| Formula | Symmetry | System | Functional | Remark | Surface energy σ [J m⁻²] |
|---|---|---|---|---|---|
| LiFeP (100) surface | P4/nmm, tetragonal | 5.5 Å thick layer | DFT-PBEsol | doubtful: it includes the strain energy of another functional's geometry | 1.85 |